Q: What does LAK on r2SCAN geometries give for the 96 O atoms in a-InGaZnO4 obtained at a quenching rate of 270 K ps⁻¹ (quenched structure 5, no defects) (remark: such values missed their lab check; a learned potential made the glass)?
A: The mean absolute ¹⁷O NQCC (C_Q) over all O nuclei is 3.34 MHz, the mean absolute ¹⁷O quadrupolar coupling constant C_Q over the 51 sites coordinated by 3 metal atoms is 4.34 MHz and the mean absolute ¹⁷O quadrupolar coupling constant C_Q over the 44 sites coordinated by 4 metal atoms is 2.16 MHz.